Calculated properties

[r2SCAN+rVV10] Ce-doped monoclinic HfO2 (P21/c) with 6.25% of cation sites substituted, in-plane lattice fixed to the polar phase's (111) plane at +2% biaxial strain, most stable orientation of this phase, one Hf30Ce2O64 special quasirandom structure: mean Bader net atomic charge on cerium = 2.41 e, mean Bader net atomic charge on hafnium = 2.72 e, mean Bader net atomic charge on oxygen = -1.35 e